First-principles data

formula & symmetry & system & theory & mean density of states in a window of roughly ±0.4 eV centred on EF [states/eV per atom] \\
\hline
AlPdV6 & Pm-3 & neutral v(V), 32-atom supercell & HSE12 & 0.682 \\
YIr4Ge6 & I-42m & - & r²SCAN & 0.274 \\